Calculations on an In atom (neighbours O at 2.04, 2.05, 2.12, 2.22 and 2.30 Å; nearest metal Ga at 2.89 Å; 3.99 Å from the defect) at an O vacancy holding one H (charge 0; as H on metal; the missing O was bonded to 2 In and 1 Ga; nearest metals Ga at 1.8 Å, In at 2.0 Å, In at 3.0 Å, Zn at 3.1 Å and In at 3.8 Å) in InGaZnO₄ in a low-density amorphous state at 4.75 g/cm³ with r2SCAN (remark: a learned potential made the glass; this form is never the stable one in HSE06) yield an integrated s spin density within the atom's PAW sphere of -0.001 electrons, a np↑ − np↓ within the atomic PAW sphere of -0.001 electrons and a d spin density integrated over the atom's PAW sphere of 0.000 electrons.